{"compound": "NiAg", "space_group": "Pm-3m", "system": "(110) surface, 17.0 Å film", "method": "EAM (force field)", "surface energy [J/m²]": 1.04}
{"compound": "(001) LuGaO3 surface", "space_group": "C2/m", "system": "6.0 Å thick film", "method": "r2SCAN meta-GGA", "conduction band minimum below the vacuum level [eV]": 4.07}